crystal; space group; system; functional; remark; total magnetization of the cell [μB]; maximum spin magnetic moment on a single atom [μB]
hexagonal BGaS2; P-6m2; B-site C, ε_biaxial = -1.2%, strain plane (0001) in the ordered-cell basis, C doping level 12.5%; LDA; doubtful: the moment doesn't fit the electron count, so bands are partly filled on this k-mesh; 0.872; 0.461
K2Se; I4/mmm; P substituting for Se, under +1.5% of biaxial strain in the (001) plane, 1 in 8; PBEsol; -; 1; 0.313
hexagonal BeNaSb; P63/mmc; Be-site B, doped at 1 in 8, biaxially strained by -1.6% in the (0001) plane; PBEsol+D3; doubtful: the moment doesn't fit the electron count, so bands are partly filled on this k-mesh; 0.778; 0.065
trigonal Ga2InP3; P3m1; Ga-site Si (site 1 of 2), substituted fraction x = 1/8; PBEsol; doubtful; 0.220; 0.022
orthorhombic KOSY; Pmm2; neutral antisite Y on the K sublattice, supercell of 32 atoms; vdW-DF-cx; -; 0.000; 0.000
cubic KO3Ta; Pm-3m; neutral Ta monovacancy, supercell of 35 atoms; r2SCAN; -; 5; 0.572
rhombohedral AlBi2O6Sc; R-3; Bi-site Pb, substituted fraction x = 1/8; PBEsol; -; 0.922; 0.167
trigonal Ga4SeTe3; P3m1; Te-site Sb (site 2 of 3), substituted fraction x = 1/12; r2SCAN+D3(BJ); doubtful: the moment doesn't fit the electron count, so bands are partly filled on this k-mesh; 0.556; 0.044
trigonal CaF6Sr2; P-3m1; neutral Cu interstitial, supercell of 36 atoms; LDA; -; 1; 0.285
B2 AlIr; Pm-3m; Al-site Fe, substituted fraction x = 1/16; PBE; -; 4.032; 3.061
rhombohedral Al2O3; R-3; neutral Al monovacancy (site 1 of 3), supercell of 70 atoms; r2SCAN; -; 3; 0.320
rhombohedral AgLiO6Ta2; R3; Ta-site Sn (site 1 of 2), substituted fraction x = 1/8; PBEsol; -; 1; 0.154
cubic O3SrTi; -; neutral antisite Ti on the Sr sublattice, supercell of 35 atoms; LDA; doubtful: the moment doesn't fit the electron count, so bands are partly filled on this k-mesh; 1.776; 1.489
triclinic Ga3In5S3Se5; P1; neutral Ga monovacancy (site 1 of 3), supercell of 32 atoms; optB86b-vdW; doubtful; 0.003; 0.000
triclinic Mo3S3Te5W; P1; S-site F (site 3 of 3), substituted fraction x = 1/6; rVV10; doubtful: it relaxed to a cell whose proportions differ from the given one's by over 8%; 1; 0.564
BN; P-6m2; neutral B vacancy (site 2 of 2), 36-atom cell; rev-vdW-DF2; doubtful: the moment doesn't fit the electron count, so bands are partly filled on this k-mesh; 0.761; 0.157